Calculated properties

Within HSE06, MgCdSTe (I2₁2₁2₁, orthorhombic) is found to have a theoretical maximum gap around the Fermi energy of 2.079 eV and a theoretical highest occupied to lowest unoccupied eigenvalue gap of 2.079 eV. Within PBEsol, a Zn dopant on a Ge site (site 1 of 2) in Ti₂Ge (P31m, trigonal) (1 in every 9 substituted) is found to have a substitution energy of 2.07 eV.